Computed values

[r2SCAN on HSE06 geometries] cubic Y2O3 (space group Ia-3, cubic), N(O)-N(O) complex, net charge +2, spin quantum number 1, approx. C2 local symmetry (remark: such values missed their lab check; not corrected for spin contamination; values under 150 MHz may be the supercell's): zero-field splitting D (spin-spin part only) = 21288 MHz, size of the zero-field splitting E (spin-spin part only) = 88 MHz
[PBEsol on HSE06 geometries] diamond (C), Mg(C)-Al(C) complex, defect charge +1, total spin 1, approximate point group C3v (remark: such values missed their lab check; not corrected for spin contamination): zero-field splitting D (spin-spin part only) = 2022 MHz, size of the zero-field splitting E (spin-spin part only) = 0.00 MHz
[DD-PBE0 on HSE06 geometries] α-Al2O3 (space group R-3c, rhombohedral), Y(Al)-C(O) complex, net charge 0, spin quantum number 1, approx. C1 local symmetry (remark: such values missed their lab check; not corrected for spin contamination; values under 150 MHz may be the supercell's): zero-field splitting D (spin-spin part only) = 21854 MHz, size of the zero-field splitting E (spin-spin part only) = 112 MHz